- tetragonal Mg2 Pd3 Y1 [P4/mmm]: HSE mean density of states in a window of roughly ±0.4 eV centred on EF 0.363 states/eV per atom
- trigonal Ag5 Pd1 Sn2 [P3m1], neutral Sn self-interstitial (Sn_i), periodic cell with 32 atoms: HSE (remark: doubtful: the cell, or its vacuum, may be too small for this result) mean density of states in a window of roughly ±0.4 eV centred on EF 0.276 states/eV per atom
- trigonal Pt2Si (diplatinum silicide) [P31m], Ir-for-Pt substitution (Ir_Pt) (11-fold site), 1 out of 18: r²SCAN mean density of states in a window of roughly ±0.4 eV centred on EF 0.234 states/eV per atom
- tetragonal Ir1 Ru1 Sn1 Ti1 [I-4m2], neutral antisite Ru on the Ti sublattice (Ru_Ti), periodic cell with 32 atoms: r²SCAN mean density of states in a window of roughly ±0.4 eV centred on EF 0.357 states/eV per atom
- orthorhombic Nb1 Pt2 [Immm], In-for-Nb substitution (In_Nb), 1 out of 9: HSE mean density of states in a window of roughly ±0.4 eV centred on EF 0.451 states/eV per atom
- tetragonal Ga1 Zn2 [I4/mmm]: r²SCAN mean density of states in a window of roughly ±0.4 eV centred on EF 0.235 states/eV per atom
- SnSi3C [Cm]: HSEsol mean density of states in a window of roughly ±0.4 eV centred on EF 0.125 states/eV per atom
- Ba2Zn7In [C222]: r²SCAN mean density of states in a window of roughly ±0.4 eV centred on EF 0.573 states/eV per atom
- RuPdAl2 [Cmmm]: GGA-PBEsol mean density of states in a window of roughly ±0.4 eV centred on EF 0.249 states/eV per atom
- CdO [Fm-3m]: WC mean density of states in a window of roughly ±0.4 eV centred on EF 0.303 states/eV per atom
- Pt2Cu3Al2 [R3m], neutral Al vacancy (next to 6 Al and 6 Cu), 28-atom cell: GGA-PBEsol mean density of states in a window of roughly ±0.4 eV centred on EF 0.417 states/eV per atom
- trigonal O1 Zr3 [P-31c]: vdW-DF3-opt1 mean density of states in a window of roughly ±0.4 eV centred on EF 0.573 states/eV per atom